First-principles data

gas-phase reaction Co(CO)2(NO)(NCMe) → Co(CO)2(NO) + MeCN, NCMe: acetonitrile; PBE0-D3(BJ); Co-N distance to the leaving ligand in the reactant: 1.956 Å; total Wiberg-Mayer bond order to the leaving ligand: 0.28; relaxed force constant of the bond that breaks: 117 N/m; Bader charge on the leaving ligand in the reactant: 0.01 e; electronic dissociation energy to unrelaxed fragments: 109 kJ/mol
gas-phase reaction Co(tBu-dad)2 → Co(tBu-dad) + tBu-dad, tBu-dad: 1,4-di-tert-butyl-1,4-diazabutadiene; PBE0-D3(BJ); Co-N distance to the leaving ligand in the reactant: 1.970 Å; total Wiberg-Mayer bond order to the leaving ligand: 0.78; Bader charge on the leaving ligand in the reactant: -0.60 e; electronic dissociation energy to unrelaxed fragments: 434 kJ/mol